Computed values

Cs4Au3Ag (space group Pmm2) was studied in PBEsol, where its shear modulus (Hill average) equals 6.37 GPa, its Young's modulus (Hill average) equals 16.55 GPa, its Poisson's ratio (Hill average) equals 0.299, its longitudinal speed of sound in a polycrystal equals 1.833 km/s, its transverse speed of sound in a polycrystal equals 0.982 km/s and its elastic Debye temperature equals 96.57 K. Within HISS, Sc2CoIn (space group P4/mmm) (remark: without LO-TO splitting) is found to have a highest zone-center phonon of 270 cm⁻¹. Cu2HfSe3 (space group C2/m) was studied in MS-PBEl (remark: doubtful: it includes the strain energy of another functional's geometry), where its formation energy equals -0.7 eV per atom. Within r2SCAN, Ca4YScS6 (space group C2/m) is found to have a volume of 22 Å³ per atom.